Computed values

Z-phase TaCrN [P4/nmm]
functional: r2SCAN
density of states within about 0.2 eV of the Fermi energy: 0.338 states/eV per atom